[r2SCAN meta-GGA] HfTiZr4Ga4 in P4/m: density of states within about 0.4 eV of the Fermi level = 0.681 states/eV per atom, spin polarisation near the Fermi level = -5.60 %, shear modulus (Hill average) = 77.17 GPa, Young's modulus (Hill average) = 190.8 GPa, largest spin moment on one atom = 1.311 μB, Poisson's ratio (Hill average) = 0.237
[rMS-RPBEl] YAu2Si2 in I4/mmm, point defect Sb_{Si}, 1 out of 10 (remark: doubtful: it includes the strain energy of another functional's geometry): substitution energy = 0.88 eV
[HLE17] tetragonal WO3 in P4/nmm, point defect Fe_{W}, doped with 25% iron: net spin moment of the cell = 4 μB, largest spin moment on one atom = 1.704 μB
[r2SCAN meta-GGA] ordered Mg0.75Zn0.25Au(110) surface in P4/mmm, 4.6 Å thick layer: work function = 4.11 eV
[r2SCAN+SOC] Sc3Ir2Zn(110) surface in P4/mmm, 4.5 Å thick layer (remark: doubtful): density of states within about 0.2 eV of the Fermi level = 0.447 states/eV per atom
[r2SCAN meta-GGA] Pb4ZnSn3Se4Te4 in C2/m: mean distance from Sn to its 6 nearest neighbours = 3.086 Å, mean distance from Zn to its 6 nearest neighbours = 2.995 Å
[HISS] ScSeS(100) surface in P-1, 11.2 Å thick layer (remark: doubtful: the k-mesh, or the interpolation on it, may be too coarse): ionization potential = 5.26 eV
[TM] KNaPH(11-20) surface in P3m1, 14.9 Å thick layer: calculated band gap = 0.94 eV
[PBEsol+DMFT] MoVSn2S8 in P3m1, point defect Br_{S} (site 2 of 8), 1 out of 32: largest lasting moment of a d shell in the paramagnet = 0.751 μB, largest instantaneous moment of a d shell = 1.920 μB
[r2SCAN meta-GGA] wurtz-kesterite Ag2ZnSiS4, point defect Sb_{S} (site 2 of 4), 1 out of 16 (remark: doubtful): calculated widest gap near the Fermi level = 1.061 eV [observed: undoped Ag2ZnSiS4 (monoclinic, Pc): band gap 3.28 eV (direct)]
[DFT (PBEsol)] Mg2Cr2O7, (110)-cut slab, approximately 15 Å thick, indexed in the ordered unit cell, with S on the outermost O sites: net magnetic moment = 0.18 μB per atom
[HSE06 hybrid DFT] Cd3Hg2ZnS6 in P3m1, point defect Cl_{S} (next to 4 Cd), 1 out of 18: calculated widest gap near the Fermi level = 0.952 eV, calculated gap between filled and empty levels = 0.000 eV
[BEEF-vdW] Sb2Se2Te in R-3m, point defect Au_{Sb}, 1 out of 26: calculated widest gap near the Fermi level = 0.596 eV, calculated gap between filled and empty levels = 0.000 eV
[HISS] SrZrPd2(110) surface in P4/mmm, 9.6 Å thick layer: density of states within about 0.2 eV of the Fermi level = 0.534 states/eV per atom
[mBEEF] Ca2MgAg3Al4 in P-4m2, point defect Al_{Ca}⁰, pure-element reservoirs, 30-atom supercell (remark: doubtful: it includes the strain energy of another functional's geometry): formation energy = 1.00 eV
[HSE06 hybrid DFT] AgCu2I4 in P-42m, point defect Vac_{I}⁰, pure-element reservoirs, 28-atom supercell (remark: doubtful: it includes the strain energy of another functional's geometry): formation energy = 0.32 eV